With r2SCAN+D3(BJ), we obtain for Au₂Ga₂S₃Se [R3m] a density of states within about 0.2 eV of the Fermi level of 0.285 states/eV per atom.
With SOGGA11, we obtain for Sn₅Se₇ [C2/m] a density of states within about 0.4 eV of the Fermi level of 0.335 states/eV per atom.
Calculations on Ge₂N₂O [Imm2] (+1.6% biaxial strain in the (001) plane) with PBEsol on HSE06 bands + SOC yield an electron mobility at 300 K (mean over directions) of 236.0 cm²/(V s), an electron mobility at 300 K (in the strained plane, on average) of 239.0 cm²/(V s) and an electron mobility at 300 K (normal to the strained plane) of 230.1 cm²/(V s).
With PBEsol, we obtain for SrGeNb2O8 [C2/m] (-3% biaxial strain in the (001) plane) a lowest optical phonon at the zone centre (negative if imaginary) of 34.90 cm⁻¹.
Calculations on chalcostibite CuSbS2 [Pnma] with r2SCAN+SOC (remark: doubtful: it includes the strain energy of another functional's geometry) yield an energy of formation of -0.3 eV per atom. As measured, it has a formation enthalpy of -119 kJ/mol (298 K, EMF).
With PBEsol, we obtain for Na₅Al₂ [R-3m] a volume of 26 Å³ per atom.
With LDA, we obtain for La₂Ge₂Se [R-3m] (+2.25% shear strain between [0001] and [11-20]) (remark: without LO-TO splitting) a top optical phonon of 197 cm⁻¹.
Calculations on Ti3MoGe2 [P-3m1] with vdW-DF-cx yield an energy of formation of -0.5 eV per atom.
Calculations on Na₂Pb₂S₃ [C2/m] (-0.75% uniaxial strain along [001]) with PBEsol yield an energy relative to the unstrained cell of 0.135 meV/atom and a uniaxial stress, positive in tension of -0.203 GPa.
Calculations on Co₄Si [I4/m] (-1.5% uniaxial strain along [001], other dimensions held) with r²SCAN yield a lowest optical phonon at the zone centre (negative if imaginary) of 184.0 cm⁻¹.
Calculations on CrHfWN₃ [P3m1] (on the lattice of CrTiWN3) with r²SCAN yield a density of states within about 0.2 eV of the Fermi level of 0.403 states/eV per atom.
Calculations on MgCd3SeS3 [Amm2] with GW (G0W0@PBEsol) yield a calculated band gap of 2.0 eV.